Relaxed structures from a DFT study of Al(C2H5)3 adsorbed on Al-terminated γ-TiAl(110) precovered with 8.8 CH3 per nm²

They can include metastable forms and reference structures, such as a clean host or a free molecule. Learned potentials proposed many of the starting structures, and made any amorphous part.

A slab (Al49C18H51Ti36), relaxed in rev-vdW-DF2 with the first 48 atoms held:
154
Lattice="12.1905 0 0 -4.0635 11.2331 0 0 0 30" pbc="T T F"
Al 0 1.404 6
Al 4.064 1.404 6
Al 8.127 1.404 6
Al 0 4.212 6
Al 4.064 4.212 6
Al 8.127 4.212 6
Al 0 7.021 6
Al 4.064 7.021 6
Al 8.127 7.021 6
Al 0 9.829 6
Al 4.064 9.829 6
Al 8.127 9.829 6
Ti 2.032 0 7.404
Ti 6.095 0 7.404
Ti 10.159 0 7.404
Ti 2.032 2.808 7.404
Ti 6.095 2.808 7.404
Ti 10.159 2.808 7.404
Ti -2.032 5.617 7.404
Ti 2.032 5.617 7.404
Ti 6.095 5.617 7.404
Ti -2.032 8.425 7.404
Ti 2.032 8.425 7.404
Ti 6.095 8.425 7.404
Al 0 1.404 8.808
Al 4.064 1.404 8.808
Al 8.127 1.404 8.808
Al 0 4.212 8.808
Al 4.064 4.212 8.808
Al 8.127 4.212 8.808
Al 0 7.021 8.808
Al 4.064 7.021 8.808
Al 8.127 7.021 8.808
Al 0 9.829 8.808
Al 4.064 9.829 8.808
Al 8.127 9.829 8.808
Ti 2.032 0 10.212
Ti 6.095 0 10.212
Ti 10.159 0 10.212
Ti 2.032 2.808 10.212
Ti 6.095 2.808 10.212
Ti 10.159 2.808 10.212
Ti -2.032 5.617 10.212
Ti 2.032 5.617 10.212
Ti 6.095 5.617 10.212
Ti -2.032 8.425 10.212
Ti 2.032 8.425 10.212
Ti 6.095 8.425 10.212
Al 4.066 1.399 11.625
Al 8.127 1.414 11.609
Al 0.004 4.182 11.577
Al 4.069 4.211 11.609
Al 8.142 4.241 11.598
Al 4.066 7.02 11.595
Al -0.002 9.797 11.636
Al 4.068 9.838 11.58
Al 8.142 9.854 11.588
Al -0.021 1.4 11.721
Al -0.017 6.961 11.663
Al 8.132 7.076 11.656
Ti 6.092 2.839 12.937
Ti 6.075 5.731 12.95
Ti 2.036 8.319 12.933
Ti 2.023 11.226 12.933
Ti 2.093 2.769 13.016
Ti 2.099 5.529 13.021
Ti -1.945 11.224 13.044
Ti 10.083 5.617 13.143
Ti -1.987 8.421 13.061
Ti 6.008 8.52 13.116
Ti 10.003 0.03 13.185
Ti 10.008 2.824 13.182
Al 0.024 4.158 14.129
Al 8.152 9.883 14.148
Al 7.876 4.263 14.247
Al 3.797 9.819 14.239
Al -0.076 1.408 14.582
Al 4.448 1.411 14.641
Al 0.119 6.97 14.57
Al 4.059 7.003 14.584
Al 7.945 7.093 14.568
Al 7.651 1.426 14.696
H 2.596 5.055 14.948
H 2.567 3.192 14.965
C 1.916 4.126 14.952
Al 5.156 4.251 15.015
H -1.503 8.893 14.984
C -2.152 9.845 14.981
Al 1.031 9.797 14.965
H -1.47 10.758 14.989
C 5.453 9.956 15.397
C 9.496 4.233 15.462
H 6.043 10.895 15.505
H 10.095 3.312 15.619
H 10.13 5.127 15.617
H 6.088 9.083 15.631
H 1.56 4.146 16
H -2.495 9.844 16.034
H 4.73 10.006 16.245
H 8.783 4.243 16.32
C 0.04 1.438 16.603
C 3.84 1.431 16.572
C 0.032 6.561 16.554
C 8.086 7.157 16.601
C 3.896 7.283 16.572
C 7.952 1.421 16.682
H 3.22 0.559 16.821
H 3.262 2.329 16.828
H -0.365 5.559 16.786
H 3.367 8.218 16.814
H 9.022 1.393 16.947
H 9.144 7.153 16.903
H 7.596 8.101 16.903
C 0.926 9.707 16.943
H 1.07 1.293 16.962
H -0.322 2.397 17.014
C 5.134 4.337 16.997
H 1.044 6.618 16.984
H 4.889 7.335 17.044
H 11.605 0.648 17.055
H 7.557 6.31 17.065
H 3.341 6.47 17.065
H -0.598 7.282 17.098
H 7.469 0.555 17.164
H 4.72 1.407 17.233
H 7.524 2.322 17.152
H 5.663 5.243 17.328
H 1.374 8.773 17.307
H 5.66 3.46 17.403
H -0.091 9.772 17.354
H 1.503 10.549 17.358
H 4.132 4.359 17.452
H -2.976 10.142 18.134
H -1.81 8.811 18.157
H 9.822 5.338 18.427
H 5.945 9.166 18.402
C -2.579 9.323 18.765
Al 8.144 8.042 19.168
H 5.144 6.924 19.42
C 6.314 8.788 19.376
C 9.855 5.588 19.501
H -1.456 6.236 19.644
H 7.697 5.596 19.806
H -1.095 10.634 19.754
H 10.054 4.647 20.041
C 8.558 6.273 19.96
C 5.27 7.85 20.004
H 6.411 9.701 19.996
C -1.906 9.932 20.01
H 4.273 8.314 20.086
H -2.628 10.488 20.629
H -1.464 9.152 20.651
H 5.569 7.542 21.018
H 8.594 6.422 21.058

A slab (Al49C18H51Ti36), relaxed in rev-vdW-DF2 with the first 48 atoms held:
154
Lattice="12.1905 0 0 -4.0635 11.2331 0 0 0 30" pbc="T T F"
Al 0 1.404 6
Al 4.064 1.404 6
Al 8.127 1.404 6
Al 0 4.212 6
Al 4.064 4.212 6
Al 8.127 4.212 6
Al 0 7.021 6
Al 4.064 7.021 6
Al 8.127 7.021 6
Al 0 9.829 6
Al 4.064 9.829 6
Al 8.127 9.829 6
Ti 2.032 0 7.404
Ti 6.095 0 7.404
Ti 10.159 0 7.404
Ti 2.032 2.808 7.404
Ti 6.095 2.808 7.404
Ti 10.159 2.808 7.404
Ti -2.032 5.617 7.404
Ti 2.032 5.617 7.404
Ti 6.095 5.617 7.404
Ti -2.032 8.425 7.404
Ti 2.032 8.425 7.404
Ti 6.095 8.425 7.404
Al 0 1.404 8.808
Al 4.064 1.404 8.808
Al 8.127 1.404 8.808
Al 0 4.212 8.808
Al 4.064 4.212 8.808
Al 8.127 4.212 8.808
Al 0 7.021 8.808
Al 4.064 7.021 8.808
Al 8.127 7.021 8.808
Al 0 9.829 8.808
Al 4.064 9.829 8.808
Al 8.127 9.829 8.808
Ti 2.032 0 10.212
Ti 6.095 0 10.212
Ti 10.159 0 10.212
Ti 2.032 2.808 10.212
Ti 6.095 2.808 10.212
Ti 10.159 2.808 10.212
Ti -2.032 5.617 10.212
Ti 2.032 5.617 10.212
Ti 6.095 5.617 10.212
Ti -2.032 8.425 10.212
Ti 2.032 8.425 10.212
Ti 6.095 8.425 10.212
Al 4.069 1.43 11.616
Al 8.135 1.444 11.639
Al 0.005 4.171 11.604
Al 4.061 4.213 11.582
Al 0.003 7.027 11.593
Al 4.049 7.015 11.624
Al 4.063 9.831 11.586
Al 8.138 9.801 11.562
Al 0.015 9.856 11.61
Al -0.015 1.325 11.65
Al 8.133 4.246 11.695
Al 8.116 7.033 11.703
Ti 6.095 0.124 12.947
Ti 1.985 5.581 12.922
Ti 2.002 8.432 12.943
Ti 2.002 2.706 12.966
Ti 10.206 2.76 13
Ti -1.939 5.629 13.003
Ti -1.929 8.437 13.013
Ti -1.971 11.189 13.025
Ti 6.069 2.904 13.068
Ti 6.011 5.649 13.061
Ti 6.01 11.154 13.107
Ti 5.95 8.406 13.166
Al 8.167 9.762 14.103
Al 3.791 9.84 14.238
Al 3.845 4.223 14.258
Al 0.066 4.162 14.549
Al 8.244 6.985 14.542
Al -0.091 1.31 14.582
Al 4.11 1.428 14.581
Al 8.138 1.456 14.6
Al 0.217 7.04 14.594
Al 3.521 6.989 14.695
H -1.458 8.913 14.943
C -2.151 9.819 14.941
H -1.515 10.783 14.948
H 6.515 3.389 15.002
C 5.804 4.29 14.978
H 6.441 5.25 14.992
Al 1.019 9.88 14.977
Al 9.266 4.186 15.063
H 6.038 8.728 15.441
C 5.465 9.681 15.357
H 6.112 10.537 15.615
H 5.457 4.283 16.031
H -2.494 9.817 15.993
H 4.763 9.617 16.221
C 0.626 4.025 16.482
C -0.313 7.041 16.538
C -0.024 0.876 16.555
C 7.972 1.14 16.588
C 3.958 1.834 16.559
H 1.259 3.139 16.618
C 8.065 7.357 16.557
H 3.464 2.803 16.748
H 1.234 4.909 16.723
C 3.866 6.915 16.664
H 7.662 8.373 16.711
H 7.477 0.183 16.812
H -0.944 6.168 16.75
H -0.877 7.94 16.819
H 7.786 11.079 16.792
H 4.938 6.88 16.914
H 0.993 0.998 16.96
H 4.957 1.867 17.023
C 8.985 4.218 17.022
H 7.384 6.621 17.012
H 9.066 7.273 17.007
C 0.888 9.969 16.952
H 3.367 1.073 17.091
H 8.964 1.12 17.068
H 11.499 1.549 17.119
H 7.378 1.926 17.081
H 3.397 6.013 17.093
H -0.207 3.968 17.199
H 0.567 6.985 17.198
H 3.432 7.782 17.192
H 7.93 4.215 17.334
H 1.393 10.877 17.309
H 1.401 9.095 17.384
H -0.136 9.981 17.353
H 9.462 3.328 17.462
H 9.461 5.107 17.461
H -2.372 9.555 18.202
H 6.301 10.191 18.248
H 5.341 8.721 18.453
H 6.253 5.455 18.564
C 6.139 9.328 18.918
Al 7.798 8.255 19.139
C -2.652 9.213 19.22
H -1.292 7.485 19.304
C 6.345 5.677 19.642
H 8.517 5.844 19.706
C -1.489 8.424 19.846
H -2.811 10.154 19.78
H 5.444 6.247 19.917
H -0.544 8.993 19.858
C 7.632 6.456 19.956
H 6.293 4.709 20.168
H 4.727 10.441 20.209
C 5.649 9.842 20.288
H 6.402 10.482 20.777
H -1.713 8.147 20.888
H 5.432 9.013 20.981
H 7.704 6.608 21.052

A slab (Al49C18H51Ti36), relaxed in rev-vdW-DF2 with the first 48 atoms held:
154
Lattice="12.1905 0 0 -4.0635 11.2331 0 0 0 30" pbc="T T F"
Al 0 1.404 6
Al 4.064 1.404 6
Al 8.127 1.404 6
Al 0 4.212 6
Al 4.064 4.212 6
Al 8.127 4.212 6
Al 0 7.021 6
Al 4.064 7.021 6
Al 8.127 7.021 6
Al 0 9.829 6
Al 4.064 9.829 6
Al 8.127 9.829 6
Ti 2.032 0 7.404
Ti 6.095 0 7.404
Ti 10.159 0 7.404
Ti 2.032 2.808 7.404
Ti 6.095 2.808 7.404
Ti 10.159 2.808 7.404
Ti -2.032 5.617 7.404
Ti 2.032 5.617 7.404
Ti 6.095 5.617 7.404
Ti -2.032 8.425 7.404
Ti 2.032 8.425 7.404
Ti 6.095 8.425 7.404
Al 0 1.404 8.808
Al 4.064 1.404 8.808
Al 8.127 1.404 8.808
Al 0 4.212 8.808
Al 4.064 4.212 8.808
Al 8.127 4.212 8.808
Al 0 7.021 8.808
Al 4.064 7.021 8.808
Al 8.127 7.021 8.808
Al 0 9.829 8.808
Al 4.064 9.829 8.808
Al 8.127 9.829 8.808
Ti 2.032 0 10.212
Ti 6.095 0 10.212
Ti 10.159 0 10.212
Ti 2.032 2.808 10.212
Ti 6.095 2.808 10.212
Ti 10.159 2.808 10.212
Ti -2.032 5.617 10.212
Ti 2.032 5.617 10.212
Ti 6.095 5.617 10.212
Ti -2.032 8.425 10.212
Ti 2.032 8.425 10.212
Ti 6.095 8.425 10.212
Al 8.123 1.398 11.588
Al -0.013 4.175 11.584
Al 4.08 4.213 11.573
Al 8.144 4.25 11.627
Al -0.002 7.015 11.589
Al 4.053 9.789 11.59
Al 8.141 9.83 11.572
Al 0.018 9.867 11.629
Al -0.017 1.352 11.671
Al 4.066 1.466 11.676
Al 4.047 6.967 11.664
Al 8.129 7.085 11.674
Ti -2.016 5.698 12.949
Ti 2.088 0.039 13.043
Ti 6.115 0.075 12.957
Ti 10.101 2.717 12.951
Ti 6.211 2.888 13.047
Ti 1.974 8.334 12.956
Ti -1.919 8.509 13.046
Ti 1.893 5.509 13.107
Ti 6.161 5.655 13.055
Ti 5.961 11.134 13.1
Ti 1.917 2.778 13.153
Ti 5.981 8.387 13.158
Al 4.089 4.219 14.123
Al 8.138 9.842 14.125
Al -0.29 4.168 14.233
Al 3.786 9.784 14.249
Al -0.316 1.334 14.613
Al 4.226 1.43 14.57
Al 8.12 1.403 14.628
Al 3.787 6.941 14.559
Al -0.021 7.017 14.625
Al 8.292 7.052 14.573
Al 9.078 4.221 14.93
Al 0.947 9.829 14.939
H 6.648 3.365 14.967
C 5.952 4.286 14.972
H 6.586 5.251 14.982
H -1.491 8.998 14.969
C -2.187 9.918 14.967
H -1.555 10.883 14.974
H 1.998 3.093 15.435
C 1.387 4.022 15.356
C 5.439 9.627 15.414
H 6.057 8.701 15.467
H 2.004 4.905 15.605
H 6.057 10.505 15.669
H 5.63 4.264 16.031
H -2.521 9.904 16.021
H 0.686 3.931 16.219
H 4.74 9.523 16.276
C 7.954 1.131 16.616
C -0.059 1.264 16.612
C 4.048 1.802 16.557
C -0.154 6.721 16.613
C 3.963 6.868 16.59
C 8.152 7.44 16.56
H 7.425 0.192 16.845
H 3.641 2.8 16.79
H 5.027 6.983 16.85
H 7.764 8.445 16.795
H 1.002 1.302 16.905
C 8.977 4.215 16.909
H -0.653 5.767 16.851
H 3.583 5.886 16.92
C 0.777 9.844 16.917
H 11.706 0.337 17.036
H 5.041 1.738 17.03
H 9.152 7.359 17.017
H 3.356 7.67 17.039
H 3.394 1.069 17.055
H 8.94 1.085 17.107
H 7.383 1.941 17.097
H -0.575 2.1 17.116
H 0.84 6.7 17.087
H 7.496 6.719 17.074
H -0.736 7.514 17.108
H 9.555 3.351 17.276
H 7.965 4.137 17.329
H 9.437 5.131 17.306
H 1.28 8.954 17.326
H -0.257 9.838 17.293
H 1.274 10.736 17.323
H 2.002 4.621 18.166
H 6.393 5.222 18.225
H 4.999 4.141 18.325
H 3.743 9.531 18.386
H 6.035 8.423 18.836
C 5.556 4.92 18.882
Al 4.37 6.492 19.166
C 1.946 4.761 19.26
H 1.83 6.939 19.304
C 4.202 9.47 19.389
H 0.89 4.608 19.543
C 5.166 8.278 19.507
H 4.691 10.442 19.568
H 2.527 3.939 19.707
C 2.488 6.135 19.687
H 6.782 3.435 19.971
H 3.367 9.389 20.102
C 6.129 4.301 20.17
H 5.603 8.266 20.524
H 6.729 5.031 20.736
H 5.329 3.952 20.842
H 2.419 6.228 20.788

A slab (Al49C18H51Ti36), relaxed in rev-vdW-DF2 with the first 48 atoms held:
154
Lattice="12.1905 0 0 -4.0635 11.2331 0 0 0 30" pbc="T T F"
Al 0 1.404 6
Al 4.064 1.404 6
Al 8.127 1.404 6
Al 0 4.212 6
Al 4.064 4.212 6
Al 8.127 4.212 6
Al 0 7.021 6
Al 4.064 7.021 6
Al 8.127 7.021 6
Al 0 9.829 6
Al 4.064 9.829 6
Al 8.127 9.829 6
Ti 2.032 0 7.404
Ti 6.095 0 7.404
Ti 10.159 0 7.404
Ti 2.032 2.808 7.404
Ti 6.095 2.808 7.404
Ti 10.159 2.808 7.404
Ti -2.032 5.617 7.404
Ti 2.032 5.617 7.404
Ti 6.095 5.617 7.404
Ti -2.032 8.425 7.404
Ti 2.032 8.425 7.404
Ti 6.095 8.425 7.404
Al 0 1.404 8.808
Al 4.064 1.404 8.808
Al 8.127 1.404 8.808
Al 0 4.212 8.808
Al 4.064 4.212 8.808
Al 8.127 4.212 8.808
Al 0 7.021 8.808
Al 4.064 7.021 8.808
Al 8.127 7.021 8.808
Al 0 9.829 8.808
Al 4.064 9.829 8.808
Al 8.127 9.829 8.808
Ti 2.032 0 10.212
Ti 6.095 0 10.212
Ti 10.159 0 10.212
Ti 2.032 2.808 10.212
Ti 6.095 2.808 10.212
Ti 10.159 2.808 10.212
Ti -2.032 5.617 10.212
Ti 2.032 5.617 10.212
Ti 6.095 5.617 10.212
Ti -2.032 8.425 10.212
Ti 2.032 8.425 10.212
Ti 6.095 8.425 10.212
Al -0.015 1.401 11.615
Al 8.132 1.41 11.594
Al 0.004 4.217 11.588
Al 4.074 4.184 11.564
Al 8.141 4.236 11.611
Al 4.051 6.942 11.648
Al 8.129 7.04 11.615
Al 0.009 7.064 11.644
Al 4.074 9.789 11.603
Al 8.121 9.828 11.577
Al 4.05 1.413 11.717
Al 0.006 9.861 11.699
Ti 10.132 2.816 12.944
Ti -2.034 5.732 12.949
Ti 6.054 11.2 12.925
Ti 6.197 0.008 13.005
Ti 6.197 2.816 13.011
Ti 6.149 5.566 13.027
Ti 6.067 8.318 12.966
Ti 2.092 8.383 13.002
Ti 1.928 0.031 13.059
Ti 1.954 5.549 13.108
Ti -2.069 8.511 13.052
Ti 1.882 2.788 13.167
Al 4.098 4.138 14.109
Al -0.259 4.23 14.24
Al 7.916 9.826 14.254
Al -0.403 1.371 14.6
Al 4.188 1.359 14.551
Al 8.361 1.425 14.603
Al 3.983 6.926 14.592
Al 8.178 7.034 14.579
Al 0.015 7.088 14.581
Al 4.153 9.777 14.554
H 6.662 3.281 14.945
C 5.972 4.188 14.944
Al 9.155 4.267 14.987
H 6.609 5.15 14.954
H -1.592 8.984 14.967
C -2.306 9.885 14.957
H -1.671 10.845 14.981
Al 1.187 9.801 15.093
C 1.402 4.092 15.387
H 1.991 3.152 15.481
H 2.037 4.964 15.622
H 5.621 4.18 15.993
H -2.641 9.859 16.014
H 0.697 4.038 16.251
C 7.827 1.417 16.547
C 4.001 1.728 16.54
C 4.723 9.645 16.485
C -0.182 1.335 16.615
C 4.024 6.495 16.57
C -0.194 6.804 16.568
C 8.017 7.445 16.554
H 5.35 8.755 16.621
H 7.53 8.417 16.74
H 5.339 10.527 16.715
H 7.199 0.541 16.753
H 0.891 1.413 16.849
H 7.257 2.311 16.833
H 3.588 2.722 16.777
H 3.689 5.472 16.812
H -0.723 5.864 16.785
H 11.593 0.37 16.951
H 3.35 0.988 17.031
H 4.991 1.664 17.018
C 9.007 4.348 16.963
H 5.041 6.608 16.979
H 9.011 7.472 17.028
H -0.775 7.61 17.041
H -0.748 2.163 17.071
H 7.414 6.688 17.08
H 0.786 6.758 17.069
H 3.366 7.184 17.123
C 0.915 9.825 17.051
H 8.707 1.358 17.207
H 3.899 9.601 17.214
H 7.974 4.362 17.343
H 9.506 5.254 17.333
H 9.506 3.472 17.407
H -0.141 9.807 17.36
H 1.404 8.94 17.487
H 1.375 10.722 17.49
H -2.108 10.637 17.974
H -0.071 4.025 18.357
H -3.368 9.665 18.733
H 2.124 2.724 18.815
C -2.699 10.529 18.906
Al 0.283 0.953 19.152
H 6.016 11.215 19.179
H 10.021 1.724 19.443
C 0.39 3.932 19.357
C 1.244 2.66 19.482
H 0.965 4.859 19.523
C 10.578 0.808 19.719
H -1.136 9.304 19.887
H -0.444 3.933 20.077
C -1.733 10.215 20.064
H -1.02 11.04 20.229
H 1.676 2.614 20.501
H -2.274 10.064 21.012
C 10.451 0.576 21.238
H 9.403 0.495 21.569
H 6.893 10.881 21.551
H 10.906 1.398 21.815

A slab (Al49C18H51Ti36), relaxed in rev-vdW-DF2 with the first 48 atoms held:
154
Lattice="12.1905 0 0 -4.0635 11.2331 0 0 0 30" pbc="T T F"
Al 0 1.404 6
Al 4.064 1.404 6
Al 8.127 1.404 6
Al 0 4.212 6
Al 4.064 4.212 6
Al 8.127 4.212 6
Al 0 7.021 6
Al 4.064 7.021 6
Al 8.127 7.021 6
Al 0 9.829 6
Al 4.064 9.829 6
Al 8.127 9.829 6
Ti 2.032 0 7.404
Ti 6.095 0 7.404
Ti 10.159 0 7.404
Ti 2.032 2.808 7.404
Ti 6.095 2.808 7.404
Ti 10.159 2.808 7.404
Ti -2.032 5.617 7.404
Ti 2.032 5.617 7.404
Ti 6.095 5.617 7.404
Ti -2.032 8.425 7.404
Ti 2.032 8.425 7.404
Ti 6.095 8.425 7.404
Al 0 1.404 8.808
Al 4.064 1.404 8.808
Al 8.127 1.404 8.808
Al 0 4.212 8.808
Al 4.064 4.212 8.808
Al 8.127 4.212 8.808
Al 0 7.021 8.808
Al 4.064 7.021 8.808
Al 8.127 7.021 8.808
Al 0 9.829 8.808
Al 4.064 9.829 8.808
Al 8.127 9.829 8.808
Ti 2.032 0 10.212
Ti 6.095 0 10.212
Ti 10.159 0 10.212
Ti 2.032 2.808 10.212
Ti 6.095 2.808 10.212
Ti 10.159 2.808 10.212
Ti -2.032 5.617 10.212
Ti 2.032 5.617 10.212
Ti 6.095 5.617 10.212
Ti -2.032 8.425 10.212
Ti 2.032 8.425 10.212
Ti 6.095 8.425 10.212
Al 4.065 1.406 11.59
Al 0 4.176 11.633
Al 4.062 4.223 11.582
Al 8.143 4.238 11.583
Al 0.004 7.014 11.609
Al 4.057 7.032 11.613
Al 0.005 9.829 11.603
Al 8.134 9.798 11.577
Al 4.072 9.857 11.597
Al -0.016 1.339 11.666
Al 8.132 1.462 11.667
Al 8.111 7.016 11.724
Ti 6.066 0.121 12.95
Ti 2.04 2.696 12.936
Ti 2.006 5.612 12.94
Ti 2.01 8.452 12.94
Ti -1.948 8.381 13.026
Ti -1.954 11.142 13.031
Ti 10.209 2.806 13.056
Ti 5.996 2.908 13.117
Ti -1.927 5.609 13.056
Ti 6.016 11.226 13.141
Ti 5.931 5.648 13.183
Ti 5.938 8.444 13.181
Al 8.145 4.267 14.133
Al 8.154 9.768 14.126
Al 3.786 4.205 14.246
Al 3.797 9.881 14.241
Al 0.113 1.343 14.57
Al 4.058 1.395 14.611
Al 7.913 1.481 14.601
Al 8.054 7.023 14.561
Al 0.351 7.027 14.674
Al 3.584 7.045 14.684
Al 0.987 4.175 14.937
H 10.661 3.256 14.994
C 10.017 4.21 14.987
H -1.493 5.124 15.012
H -1.502 8.806 14.972
C -2.151 9.744 14.955
Al 1.07 9.872 14.996
H -1.471 10.673 14.96
C 5.451 4.356 15.395
C 5.432 9.853 15.434
H 6.037 5.3 15.491
H 6.091 3.491 15.648
H 6.033 8.932 15.589
H 6.064 10.749 15.589
H 9.648 4.197 16.03
H -2.515 9.763 16
H 4.725 4.417 16.239
H 4.724 9.866 16.295
C 0 0.938 16.557
C 8.162 1.567 16.6
C 3.898 1.68 16.604
C 8.169 7.021 16.576
C -0.212 7.057 16.647
C 3.887 7.044 16.668
H 3.38 2.623 16.835
H 7.724 11.17 16.785
H 9.225 1.632 16.881
C 0.881 4.061 16.913
H -0.85 6.191 16.877
H 4.954 6.976 16.936
H 9.204 7.153 16.925
H -0.76 7.979 16.889
H 1.007 0.988 17
H 7.652 2.444 17.035
H 7.797 6.075 17.008
H 7.564 7.831 17.019
C 1.086 9.972 16.973
H 7.741 0.679 17.102
H 3.327 0.877 17.093
H 4.891 1.719 17.081
H 11.556 1.664 17.089
H 3.494 7.966 17.127
H 3.367 6.204 17.159
H 1.359 3.136 17.261
H -0.133 4.088 17.337
H 1.438 4.912 17.334
H 0.693 7.009 17.274
H 1.661 10.861 17.273
H 1.586 9.081 17.382
H 0.098 10.047 17.446
H 9.897 4.548 18.037
H -2.176 9.531 18.052
C 9.736 4.5 19.127
C -2.288 9.648 19.144
H 2.261 7.575 19.211
H 8.811 3.92 19.286
H 8.824 6.466 19.312
H -2.378 10.73 19.34
H -3.254 9.187 19.406
H 10.567 3.905 19.54
H 1.044 5.335 19.587
C 9.675 5.907 19.736
Al -0.887 7.036 19.732
H -0.173 9.511 19.655
C -1.119 8.997 19.898
C 0.851 6.222 20.215
C 2.07 7.158 20.212
H 2.997 6.65 20.527
H 9.438 5.817 20.817
H 1.924 8.017 20.887
H -1.254 9.169 20.985
H 0.708 5.807 21.234

A slab (Al49C18H51Ti36), relaxed in rev-vdW-DF2 with the first 48 atoms held:
154
Lattice="12.1905 0 0 -4.0635 11.2331 0 0 0 30" pbc="T T F"
Al 0 1.404 6
Al 4.064 1.404 6
Al 8.127 1.404 6
Al 0 4.212 6
Al 4.064 4.212 6
Al 8.127 4.212 6
Al 0 7.021 6
Al 4.064 7.021 6
Al 8.127 7.021 6
Al 0 9.829 6
Al 4.064 9.829 6
Al 8.127 9.829 6
Ti 2.032 0 7.404
Ti 6.095 0 7.404
Ti 10.159 0 7.404
Ti 2.032 2.808 7.404
Ti 6.095 2.808 7.404
Ti 10.159 2.808 7.404
Ti -2.032 5.617 7.404
Ti 2.032 5.617 7.404
Ti 6.095 5.617 7.404
Ti -2.032 8.425 7.404
Ti 2.032 8.425 7.404
Ti 6.095 8.425 7.404
Al 0 1.404 8.808
Al 4.064 1.404 8.808
Al 8.127 1.404 8.808
Al 0 4.212 8.808
Al 4.064 4.212 8.808
Al 8.127 4.212 8.808
Al 0 7.021 8.808
Al 4.064 7.021 8.808
Al 8.127 7.021 8.808
Al 0 9.829 8.808
Al 4.064 9.829 8.808
Al 8.127 9.829 8.808
Ti 2.032 0 10.212
Ti 6.095 0 10.212
Ti 10.159 0 10.212
Ti 2.032 2.808 10.212
Ti 6.095 2.808 10.212
Ti 10.159 2.808 10.212
Ti -2.032 5.617 10.212
Ti 2.032 5.617 10.212
Ti 6.095 5.617 10.212
Ti -2.032 8.425 10.212
Ti 2.032 8.425 10.212
Ti 6.095 8.425 10.212
Al -0.007 1.38 11.591
Al 8.137 1.464 11.65
Al 0.022 4.221 11.595
Al 4.055 4.183 11.573
Al 4.061 6.986 11.602
Al 8.121 6.982 11.646
Al 4.093 9.83 11.598
Al 8.114 9.798 11.563
Al 4.055 1.367 11.66
Al 8.132 4.226 11.684
Al 0.007 7.084 11.651
Al 0.003 9.845 11.687
Ti 10.159 0.009 12.923
Ti 2.019 5.622 12.935
Ti 6.193 0.037 12.997
Ti 1.976 2.711 12.97
Ti 6.033 2.822 13.027
Ti 10.264 2.86 12.993
Ti -1.946 5.667 13.004
Ti 6.063 8.31 12.965
Ti -2.106 8.441 13.014
Ti 2.138 8.468 12.992
Ti -2.136 11.183 13.025
Ti 6.015 5.558 13.056
Al 3.857 4.157 14.241
Al 7.924 9.781 14.23
Al 4.073 1.344 14.541
Al 4.203 9.812 14.541
Al -0.226 1.355 14.635
Al 8.385 1.479 14.553
Al 0.113 4.205 14.584
Al 3.85 6.972 14.624
Al 8.131 6.985 14.583
Al 0.24 7.107 14.553
H -1.593 8.914 14.937
C -2.286 9.815 14.912
H -1.633 10.765 14.93
H 6.509 3.265 14.968
C 5.825 4.173 14.952
H 6.484 5.12 14.975
Al 9.373 4.241 15.119
Al 1.338 9.814 15.166
H 5.467 4.17 16
H -2.639 9.821 15.962
C 7.812 1.478 16.486
C 3.864 1.636 16.533
C 0.615 4.123 16.534
C -0.352 7.151 16.481
C 4.754 9.697 16.475
C -0.151 0.94 16.601
C 3.93 6.529 16.584
C 7.998 7.371 16.591
H 5.355 8.787 16.611
H 7.168 0.61 16.669
H 3.305 2.564 16.739
H 1.209 3.214 16.705
H -1.031 6.307 16.658
H 5.394 10.561 16.705
H 7.256 2.375 16.786
H 1.247 4.988 16.78
H 3.469 5.549 16.8
H -0.876 8.071 16.771
H 7.506 8.344 16.761
H 7.577 11.168 16.825
H 3.307 0.817 17.014
H 0.871 0.992 17.008
H 4.845 1.708 17.027
H 4.965 6.505 16.96
H 9.019 7.39 17.01
H 8.692 1.389 17.142
C 9.097 4.317 17.074
H 7.409 6.601 17.113
C 1.125 9.899 17.127
H 11.421 1.66 17.164
H -0.235 4.109 17.232
H 0.513 7.035 17.151
H 3.381 7.277 17.178
H 3.933 9.673 17.207
H 8.039 4.354 17.372
H 9.544 3.428 17.544
H 9.589 5.205 17.493
H 0.077 9.931 17.455
H 1.626 10.787 17.538
H 1.586 9.004 17.575
H -2.387 9.885 17.91
H 6.332 9.693 18.839
C -2.327 9.64 18.988
H 5.408 7.297 19.091
H -1.338 9.167 19.124
H -1.352 6.245 19.163
H 2.462 0.429 19.517
Al 8.432 8.344 19.462
H 0.703 0.235 19.639
H 8.329 5.783 19.637
C 6.598 9.044 19.693
C -2.4 10.952 19.793
C 5.493 8.003 19.932
H 4.498 8.462 20.064
C -1.789 6.201 20.174
C 8.906 6.558 20.174
H -1.595 5.188 20.565
H 6.645 9.737 20.557
H -1.207 6.903 20.792
H 5.694 7.4 20.831
H -2.302 10.769 20.875
H 8.515 6.516 21.209
